formula & system & method & remark & change in the barrier to electrons at the gate electrode (positive when the effective work function goes up) [eV] \\
\hline
Cl substituting for O in an orthorhombic Hf0.5Zr0.5O2 stack between TiN(111) electrodes with 5.6 nm⁻² excess O & mixed Ti/Zr site (3 Ti, 1 Zr), 1.6 Å from the electrode's outermost plane at interface 2, 6.3×10¹³ cm⁻² & r2SCAN meta-GGA & one site in one model; the oxide holds a little charge at the Fermi level; only its sign was checked against measurements & -0.10 \\
substitutional F at the O site in an amorphous HfO2 stack between TiN(111) electrodes with 5.2 extra O/nm² & mixed Hf/Ti site (1 Hf, 3 Ti), 1.9 Å from the electrode's outermost plane at interface 1, 8.6×10¹³ cm⁻² & r2SCAN meta-GGA & one site in one model; the defect moves or rebonds away from this site; includes a wider rearrangement of the stack; another form of the defect shifts it differently; only its sign was checked against measurements & 0.45 \\
N_O substitutional defect in an W(110)/amorphous HfO2/W(110) metal-insulator-metal stack & mixed Hf/W site (1 Hf, 3 W), 1.1 Å from the electrode's outermost plane at interface 1, 8.8×10¹³ cm⁻² & HSE06 hybrid DFT & one site in one model; only its sign was checked against measurements & 0.09 \\
interstitial O in a heterostructure of amorphous ZrO2 between TiN(001) electrodes & separation of 1.9 Å from the electrode's top atomic plane facing interface 1, areal concentration 8.6×10¹³ cm⁻² & DFT (PBEsol) & one site in one model; includes another atom's leaving its site; includes a wider rearrangement of the stack; the oxide holds a little charge at the Fermi level; only its sign was checked against measurements & 0.10 \\
interstitial O in a stack of amorphous HfO2 between Ti3AlC(001) electrodes & 4.0 Å inside the electrode from interface 1, 7.2×10¹³ per cm² & r2SCAN meta-GGA & one site in one model; the oxide holds a little charge at the Fermi level; only its sign was checked against measurements & 0.00 \\
Mg_Hf in an MIM capacitor (monoclinic HfO2(010) dielectric, Mo(110) electrodes, 5.6 extra O/nm²) & distance to the outermost electrode plane 3.2 Å, interface 1, in HfO2 (monoclinic), coordination 7 O, sheet density 9.4×10¹³ cm⁻² & HSE06 hybrid DFT & one site in one model; only its sign was checked against measurements & 0.48 \\
oxygen vacancy in Mo(110)/a-Al2O3/Mo(110) stack & site in the amorphous Al2O3 film with 3 Al bonds, 3.3 Å from the electrode's outermost plane at interface 2, 8.9×10¹³ cm⁻² & HSE06 hybrid DFT & one site in one model; includes a wider rearrangement of the stack; another form of the defect shifts it differently; only its sign was checked against measurements & -0.62 \\
substitutional Al at the Ti site in an amorphous SiO2 stack between TiN(001) electrodes with 1.7 extra O/nm² & site in the electrode's interface layer (interface 1), CN(N) = 5, 8.6×10¹³ cm⁻² & LAK & one site in one model; only its sign was checked against measurements & 0.00 \\
Cl_O substitution in the TaN(001)/amorphous HfO2/TaN(001) sandwich & mixed Hf/Ta site (3 Hf, 1 Ta), 2.0 Å from the electrode's outermost plane at interface 1, 8.0×10¹³ cm⁻² & HSE06 hybrid DFT & one site in one model; only its sign was checked against measurements & -0.27 \\
F_i in a supercell of a-Al2O3 between TaN(001) electrode slabs with an added 4.8 O per nm² & separation of 2.0 Å from the electrode's top atomic plane facing interface 1, areal concentration 8.0×10¹³ cm⁻² & DFT (PBEsol) & one site in one model; another form of the defect shifts it differently; only its sign was checked against measurements & 0.11 \\
H-for-O substitution in a metal-insulator-metal structure (W(001) electrodes, orthorhombic Hf0.5Zr0.5O2) & mixed Hf/W site (2 Hf, 1 W), 1.9 Å from the electrode's outermost plane at interface 1, 7.5×10¹³ cm⁻² & DFT (PBEsol) & one site in one model; the oxide holds a little charge at the Fermi level; only its sign was checked against measurements & 0.04 \\
V_O in a TiN(001)/a-Al2O3/TiN(001) stack & mixed Al/Ti site (2 Al, 1 Ti), 2.0 Å from the electrode's outermost plane at interface 2, 8.6×10¹³ cm⁻² & DFT (PBEsol) & one site in one model; only its sign was checked against measurements & 0.01 \\
Al on Ti's site in a stack of amorphous HfO2 and amorphous SiO2 between TiN(001) electrodes with 1.7 more O per nm² & in the electrode's outer plane at interface 1 (with the amorphous HfO2), at a site bonded to 5 N + 1 O, 8.6×10¹³ per cm² & r2SCAN meta-GGA & one site in one model; only its sign was checked against measurements & -0.04 \\